Q: What does DFT (r2SCAN) give for an O atom (bonded to 1 Ga and 3 Zn; 2.94 Å from the defect) at interstitial H (charge +1; as a hydroxyl; nearest metals Zn at 2.4 Å, Zn at 2.5 Å, Ga at 2.6 Å, In at 2.8 Å and Zn at 2.8 Å) in amorphous InGaZnO4 generated with a cooling rate of 270 K/ps (remark: not checked against measurements; a learned potential made the glass; includes a lasting rearrangement of the glass; without the cell's charged background, about 0.2 eV higher per unit of positive charge; with the core hole its sign may differ)?
A: The initial-state contribution to the O 1s binding energy shift from the average over O atoms in the defect-free film is -0.10 eV and the defect-induced initial-state shift in the O 1s binding energy of the same atom is -0.04 eV.